| Crystal | Symmetry | System | Method | Remark | Result |
|---|---|---|---|---|---|
| CsGaCl3 | P-1 | (010) surface, 19.9 Å film | HSE06 | - | calculated band gap Eg 5.0 eV |
| GaAl2N2P | P1 | neutral phosphorus vacancy (V_P) (next to 3 Al and 1 Ga), 24-atom cell, from the pure elements | HSE06 | doubtful: it includes the strain energy of another functional's geometry | formation energy 2.4 eV |
| wollastonite-type CaGeO3 | - | silver substitutional on calcium (Ag_Ca) (site 3 of 3), 1 in 6 | r2SCAN+D3(BJ)-ATM | - | total magnetization of the cell 1 μB; maximum atom-resolved spin moment 0.476 μB |
| Hf2Zr2VS10 | P3m1 | chlorine substitutional on sulfur (Cl_S) (site 2 of 10), 1 in 30 | MACE-MPA-0+D3(BJ) (machine-learned potential) | - | substitutional energy -1.0 eV |